First-principles data

| Formula | Symmetry | Case | Functional | Remark | Charge-state transition level (+/0) referenced to the VBM [eV] | Charge-state transition level (+/0) under the CBM [eV] |
|---|---|---|---|---|---|---|
| α-alumina | R-3c, rhombohedral | substitutional Na impurity at the Al site, total magnetic moment 3 μB for q = +1 and 2 μB for q = 0 | HISS | the spin is unsure; this method missed its lab check | 1.25 | 8.20 |